Computed values

[r²SCAN] erbium dititanate (Er₂Ti₂O₇) (No. 227): 1D u_rms(Er) at 0 K = 0.039 Å, 1D u_rms(Ti) at 0 K = 0.045 Å, 1D u_rms(O) at 0 K = 0.056 Å
[r2SCAN+U] Ru₂NiSr₆O₁₂ (No. 12): 1D u_rms(Sr) at 0 K = 0.040 Å, 1D u_rms(Ni) at 0 K = 0.037 Å, 1D u_rms(Ru) at 0 K = 0.029 Å, 1D u_rms(O) at 0 K = 0.060 Å
[r2SCAN+U] VCr₂O₅ (No. 141): 1D u_rms(Cr) at 0 K = 0.038 Å, 1D u_rms(V) at 0 K = 0.035 Å, 1D u_rms(O) at 0 K = 0.056 Å
[r²SCAN] FeEu₂H₆ (No. 225): 1D u_rms(Eu) at 0 K = 0.036 Å, 1D u_rms(Fe) at 0 K = 0.042 Å, 1D u_rms(H) at 0 K = 0.135 Å
[r2SCAN+rVV10] TlLuSe2 (R-3m): 1D u_rms(Tl) at 0 K = 0.045 Å, 1D u_rms(Lu) at 0 K = 0.035 Å, 1D u_rms(Se) at 0 K = 0.043 Å
[r²SCAN] Nb4B3C2 (Cmcm): 1D u_rms(Nb) at 0 K = 0.030 Å, 1D u_rms(B) at 0 K = 0.053 Å, 1D u_rms(C) at 0 K = 0.050 Å
[r²SCAN] strontium yttrate (SrY₂O₄) (No. 227): 1D u_rms(Sr) at 0 K = 0.039 Å, 1D u_rms(Y) at 0 K = 0.035 Å, 1D u_rms(O) at 0 K = 0.056 Å
[r²SCAN] AgNd₃SiS₇ (No. 173): 1D u_rms(Ag) at 0 K = 0.043 Å, 1D u_rms(Nd) at 0 K = 0.036 Å, 1D u_rms(Si) at 0 K = 0.047 Å, 1D u_rms(S) at 0 K = 0.051 Å
[r²SCAN] thulium digermanate (Tm₂Ge₂O₇) (No. 92): 1D u_rms(Tm) at 0 K = 0.029 Å, 1D u_rms(Ge) at 0 K = 0.034 Å, 1D u_rms(O) at 0 K = 0.057 Å
[r²SCAN] CoSc₃C₄ (No. 71): 1D u_rms(Sc) at 0 K = 0.039 Å, 1D u_rms(Co) at 0 K = 0.037 Å, 1D u_rms(C) at 0 K = 0.053 Å
[r²SCAN] Nb5Si3 (I4/mcm): 1D u_rms(Nb) at 0 K = 0.032 Å, 1D u_rms(Si) at 0 K = 0.043 Å
[r²SCAN] cubic Cu₃B₇O₁₃Br boracite: 1D u_rms(Cu) at 0 K = 0.048 Å, 1D u_rms(B) at 0 K = 0.050 Å, 1D u_rms(O) at 0 K = 0.048 Å, 1D u_rms(Br) at 0 K = 0.051 Å